{"formula": "CaMgCo2Si2", "sg": "P-3m1", "xc": "PBEsol+SOC", "magnetization M [μ_B/atom]": 0.10}
{"formula": "Fe5Ni6Al", "sg": "Immm", "case": "-0.75% uniaxial strain along [001]", "xc": "r²SCAN", "magnetization M [μ_B/atom]": 1.43}
{"formula": "Y2NiSnO6", "sg": "P4/mmm", "xc": "GGA-PBEsol", "magnetization M [μ_B/atom]": 0.05}
{"formula": "Fe5GaAl2", "sg": "I4/mmm", "xc": "GGA-PBEsol", "magnetization M [μ_B/atom]": 0.57}
{"formula": "Co6BGa2", "sg": "P-62m", "case": "spins ferromagnetic", "xc": "r²SCAN", "magnetization M [μ_B/atom]": 0.98}
{"formula": "MoCo5", "sg": "Cmmm", "xc": "GGA-PBEsol", "magnetization M [μ_B/atom]": 0.66}
{"formula": "Pb2TiRuO6", "sg": "P4/mmm", "xc": "r²SCAN", "magnetization M [μ_B/atom]": 0.20}
{"formula": "NiAgF4", "sg": "Cmmm", "xc": "PBEsol+SOC", "magnetization M [μ_B/atom]": 0.18}
{"formula": "SrCoPdO6", "sg": "P-31m", "xc": "optPBE-vdW", "remark": "doubtful: a missing or small moment may come from starting with too little spin, or none", "magnetization M [μ_B/atom]": 0.22}
{"formula": "MnCu4In", "sg": "F-43m", "case": "spins tetrahedral", "xc": "LDA", "magnetization M [μ_B/atom]": 0.00}
{"formula": "FePd7", "sg": "Fm-3m", "case": "+2.25% biaxial strain in the (110) plane, other dimensions held", "xc": "r²SCAN", "magnetization M [μ_B/atom]": 0.75}
{"formula": "rocksalt ErP", "case": "+3.6% biaxial strain in the (110) plane, other dimensions held", "xc": "WC", "remark": "not the ground state; doubtful: the run may have ended in a false, metastable or unconverged electronic or spin state", "magnetization M [μ_B/atom]": 1.39}
{"formula": "Co2NiIn3", "sg": "I4/mmm", "case": "I4/mmm order with 56% unlike pairs", "xc": "PBEsol+SOC", "magnetization M [μ_B/atom]": 0.22}
{"formula": "Fe3B", "sg": "I-42m", "case": "-3.6% biaxial strain in the (100) plane, other dimensions held", "xc": "HSE", "magnetization M [μ_B/atom]": 1.98}
{"formula": "FePdPtAu5", "sg": "Pmm2", "xc": "GGA-PBEsol", "remark": "not the ground state", "magnetization M [μ_B/atom]": 0.44}
{"formula": "CoPt6Sn", "sg": "P4/mmm", "xc": "WC", "magnetization M [μ_B/atom]": 0.44}
{"formula": "YCu2O4", "sg": "I41/a", "case": "-1.5% biaxial strain in the (001) plane", "xc": "vdW-DF2", "magnetization M [μ_B/atom]": 0.13}
{"formula": "CrPt6Cu", "sg": "Fm-3m", "case": "at 2 GPa", "xc": "GGA-PBEsol", "remark": "doubtful", "magnetization M [μ_B/atom]": 0.26}
{"formula": "Fe4Pt3Pd", "sg": "Pmmm", "xc": "r2SCAN+rVV10", "magnetization M [μ_B/atom]": 1.77}
{"formula": "MnAu2In", "sg": "Pmmm", "xc": "TM", "magnetization M [μ_B/atom]": 0.00}
{"formula": "Co2PdSiO4", "sg": "Fmm2", "case": "+3% biaxial strain in the (001) plane", "xc": "LDA+U", "magnetization M [μ_B/atom]": 0.75}
{"formula": "MnPtPdNi5", "sg": "P4/mmm", "xc": "PBEsol+SOC", "magnetization M [μ_B/atom]": 0.73}
{"formula": "WCo4Rh4", "sg": "Cm", "case": "-1% biaxial strain in the (100) plane", "xc": "r²SCAN", "magnetization M [μ_B/atom]": 0.87}
{"formula": "HfMo2CrN4", "sg": "P3m1", "xc": "HSE", "magnetization M [μ_B/atom]": 0.31}